First-principles data

- HfNb2N (Cmc2_1): r²SCAN density of states within about 0.2 eV of the Fermi level 0.594 states/eV per atom
- KGa6 (Pm-3m): PBEsol density of states within about 0.2 eV of the Fermi level 0.397 states/eV per atom
- TiMnCo6 (P4/mmm): r²SCAN (remark: doubtful) density of states within about 0.2 eV of the Fermi level 0.582 states/eV per atom, spin polarisation near the Fermi level -63.68 %, largest spin moment on one atom 3.598 μB
- SrAg3Al2 (P6/mmm), ε_[0001] = +1.5%, uniaxial: HSE06 density of states within about 0.2 eV of the Fermi level 0.357 states/eV per atom, energy relative to the unstrained cell 1.961 meV/atom, uniaxial stress, positive in tension 2.054 GPa
- BaMgCu5P2 (P4/mmm): PBEsol (remark: doubtful) density of states within about 0.2 eV of the Fermi level 0.253 states/eV per atom
- WTaMoCo5 (Cm): PBEsol density of states within about 0.2 eV of the Fermi level 0.985 states/eV per atom
- TiCoNi2Ge2 (P4mm): HISS density of states within about 0.2 eV of the Fermi level 0.290 states/eV per atom, spin polarisation near the Fermi level -30.44 %, largest spin moment on one atom 2.451 μB
- MgCuSTe (P4/mmm), at 4.5 GPa: AM05 density of states within about 0.2 eV of the Fermi level 0.384 states/eV per atom, mean Fermi velocity 5.687 10⁵ m/s
- EuZnSbF (P4/nmm): PBEsol density of states within about 0.2 eV of the Fermi level 2.167 states/eV per atom, spin polarisation near the Fermi level 98.73 %, largest spin moment on one atom 6.614 μB
- MoIr3Si5 (P3m1): r²SCAN density of states within about 0.2 eV of the Fermi level 0.139 states/eV per atom, shear modulus (Hill average) 60.24 GPa, Young's modulus (Hill average) 165.1 GPa, elastic constant C11 303.5 GPa, elastic constant C12 173.6 GPa, elastic constant C13 151.8 GPa
- BaSrMg2Si2 (P4mm), ε_[100] = -1.2%, uniaxial: r²SCAN density of states within about 0.2 eV of the Fermi level 0.067 states/eV per atom, energy relative to the unstrained cell 0.995 meV/atom, uniaxial stress, positive in tension -0.969 GPa
- Cd2GeSiP4 (I-4), constrained to the Pb2GeSiP4 lattice: r²SCAN density of states within about 0.2 eV of the Fermi level 0.071 states/eV per atom
- TiCu5 (F-43m), +1% uniaxial strain along [110]: HSE06 density of states within about 0.2 eV of the Fermi level 0.488 states/eV per atom, energy relative to the unstrained cell 0.687 meV/atom, uniaxial stress, positive in tension 1.696 GPa
- PtTaNbTe6 (Cm), (001) in-plane biaxial strain of -1.5%: vdW-DF-C09 density of states within about 0.2 eV of the Fermi level 0.237 states/eV per atom
- NbCu3 (I4/mmm), on the lattice of NbPd3: SOGGA density of states within about 0.2 eV of the Fermi level 0.923 states/eV per atom, mean Fermi velocity 2.723 10⁵ m/s
- Sc3Zr2N4 (R-3m): AM05 density of states within about 0.2 eV of the Fermi level 0.330 states/eV per atom
- Co3Pd2 (P4/mmm): r²SCAN+rVV10 density of states within about 0.2 eV of the Fermi level 0.689 states/eV per atom, spin polarisation near the Fermi level -59.15 %, largest spin moment on one atom 2.132 μB
- CuAuSn8 (C222): r²SCAN (remark: doubtful) density of states within about 0.2 eV of the Fermi level 0.415 states/eV per atom
- Pt5Li4 (I4/mmm): LDA (VWN) density of states within about 0.2 eV of the Fermi level 0.607 states/eV per atom
- CuNiO2 (I4122), +1% biaxial strain in the (100) plane: r²SCAN density of states within about 0.2 eV of the Fermi level 0.640 states/eV per atom, energy relative to the unstrained cell 1.376 meV/atom, mean in-plane stress, positive in tension 2.166 GPa
- Sc2BiS (R-3m): SCAN density of states within about 0.2 eV of the Fermi level 0.493 states/eV per atom, mean Fermi velocity 4.603 10⁵ m/s
- Cr3Rh4 (I4/mmm): v2-sregTM density of states within about 0.2 eV of the Fermi level 0.970 states/eV per atom
- Ti2Se (P6_3/mmc), constrained to the Hf2Se lattice: optB88-vdW density of states within about 0.2 eV of the Fermi level 0.964 states/eV per atom
- MnP-type palladium monosilicide (Pnma): optB88-vdW density of states within about 0.2 eV of the Fermi level 0.245 states/eV per atom
- IrCoSi (P4/nmm): HSE06 density of states within about 0.2 eV of the Fermi level 0.397 states/eV per atom
- TaNbCo2Si4 (P-4m2): r²SCAN density of states within about 0.2 eV of the Fermi level 0.732 states/eV per atom
- Pt3Al5 (Cmmm): r²SCAN density of states within about 0.2 eV of the Fermi level 0.238 states/eV per atom
- β-uranium disilicide (P6/mmm), (10-10) in-plane biaxial strain of +3%: r²SCAN density of states within about 0.2 eV of the Fermi level 1.249 states/eV per atom, mean Fermi velocity 2.246 10⁵ m/s, spin polarisation near the Fermi level 55.00 %, largest spin moment on one atom 2.035 μB, energy relative to the unstrained cell 20.19 meV/atom, mean in-plane stress, positive in tension 4.100 GPa
- ZrRuCo4 (F-43m), (001) in-plane biaxial strain of +1%: r²SCAN density of states within about 0.2 eV of the Fermi level 0.971 states/eV per atom, spin polarisation near the Fermi level -51.24 %, largest spin moment on one atom 1.749 μB
- MnPdNi6 (P-6m2): PBEsol density of states within about 0.2 eV of the Fermi level 1.338 states/eV per atom, spin polarisation near the Fermi level -69.38 %, largest spin moment on one atom 3.221 μB
- ScPdCu3Ni (R3m), +1% biaxial strain in the (0001) plane: MS0 density of states within about 0.2 eV of the Fermi level 0.429 states/eV per atom
- WPdNi2Ge2 (P4mm): r²SCAN density of states within about 0.2 eV of the Fermi level 0.750 states/eV per atom